First-principles data

## SnB<sub>2</sub>TiSe<sub>6</sub> (R-3)
SevenNet-l3i5 (machine-learned potential) results
elastic stiffness coefficient c<sub>44</sub>: 11.20 GPa
ν<sub>VRH</sub>: 0.321
longitudinal sound speed in the polycrystalline material: 3.459 km/s
S-wave velocity of the polycrystalline material: 1.777 km/s
θ<sub>D</sub> from the mean sound velocity: 204.2 K

## PtMo<sub>2</sub>W (P4<sub>2</sub>/mmc)
MACE-MPA-0 (machine-learned potential) results
elastic stiffness coefficient c<sub>44</sub>: 62.04 GPa
ν<sub>VRH</sub>: 0.379
longitudinal sound speed in the polycrystalline material: 5.458 km/s
S-wave velocity of the polycrystalline material: 2.410 km/s
θ<sub>D</sub> from the mean sound velocity: 323.6 K

## SrPtF (R-3m)
DFT (PBEsol) results
elastic stiffness coefficient c<sub>44</sub>: 23.49 GPa
ν<sub>VRH</sub>: 0.334
longitudinal sound speed in the polycrystalline material: 3.952 km/s
S-wave velocity of the polycrystalline material: 1.972 km/s
θ<sub>D</sub> from the mean sound velocity: 241.4 K

## Al<sub>2</sub>CaP<sub>2</sub> (R-3m)
DFT (PBEsol) results
elastic stiffness coefficient c<sub>44</sub>: 42.29 GPa
ν<sub>VRH</sub>: 0.232
longitudinal sound speed in the polycrystalline material: 7.338 km/s
S-wave velocity of the polycrystalline material: 4.338 km/s
θ<sub>D</sub> from the mean sound velocity: 518.8 K

## SnHgAs<sub>2</sub> (I-42d)
PET-OMat-S (machine-learned potential) results
elastic stiffness coefficient c<sub>44</sub>: 26.49 GPa
ν<sub>VRH</sub>: 0.318
longitudinal sound speed in the polycrystalline material: 3.297 km/s
S-wave velocity of the polycrystalline material: 1.702 km/s
θ<sub>D</sub> from the mean sound velocity: 182.9 K

## Ta4Mo3 (P6/mmm)
PET-OMat-S (machine-learned potential) results
elastic stiffness coefficient c<sub>44</sub>: 57.63 GPa
maximum phonon frequency at Γ (simulation cell): 331.3 cm^-1
ν<sub>VRH</sub>: 0.346
longitudinal sound speed in the polycrystalline material: 4.732 km/s
S-wave velocity of the polycrystalline material: 2.296 km/s
θ<sub>D</sub> from the mean sound velocity: 295.1 K

## AlB4N3P2 (R3m)
DFT (PBEsol) results
elastic stiffness coefficient c<sub>44</sub>: 143.3 GPa
ν<sub>VRH</sub>: 0.227
Vickers hardness (empirical model): 21.94 GPa
longitudinal sound speed in the polycrystalline material: 11.36 km/s
S-wave velocity of the polycrystalline material: 6.756 km/s
θ<sub>D</sub> from the mean sound velocity: 1067 K

## Mo<sub>4</sub>S<sub>3</sub>SeTe<sub>4</sub> (P3m1)
rVV10 results
elastic stiffness coefficient c<sub>44</sub>: 12.98 GPa
ν<sub>VRH</sub>: 0.236

## CdAgCa<sub>2</sub> (Fm-3m)
DFT (PBEsol) results
elastic stiffness coefficient c<sub>44</sub>: 24.20 GPa
directionally averaged bare plasma frequency: 5.845 eV
ρ × λ (directional average): 10.68 10⁻¹⁶ Ω m²
ν<sub>VRH</sub>: 0.305
longitudinal sound speed in the polycrystalline material: 3.565 km/s
S-wave velocity of the polycrystalline material: 1.888 km/s

## ordered Ga<sub>0.4</sub>Al<sub>0.6</sub>N (R3m)
PET-OMAD-S (machine-learned potential) results
elastic stiffness coefficient c<sub>44</sub>: 94.23 GPa
ν<sub>VRH</sub>: 0.259
Vickers hardness (empirical model): 16.41 GPa
longitudinal sound speed in the polycrystalline material: 8.671 km/s
S-wave velocity of the polycrystalline material: 4.945 km/s
θ<sub>D</sub> from the mean sound velocity: 739.1 K

## TlAlK<sub>2</sub>I<sub>6</sub> (R3)
PET-OMat-S (machine-learned potential) results
elastic stiffness coefficient c<sub>44</sub>: 6.07 GPa
ν<sub>VRH</sub>: 0.335
longitudinal sound speed in the polycrystalline material: 2.089 km/s
S-wave velocity of the polycrystalline material: 1.041 km/s
θ<sub>D</sub> from the mean sound velocity: 98.05 K

## RhTiZr<sub>2</sub> (P4/mmm)
PET-OMat-S (machine-learned potential) results
elastic stiffness coefficient c<sub>44</sub>: 52.57 GPa
ν<sub>VRH</sub>: 0.349
longitudinal sound speed in the polycrystalline material: 4.894 km/s
S-wave velocity of the polycrystalline material: 2.359 km/s
θ<sub>D</sub> from the mean sound velocity: 296.2 K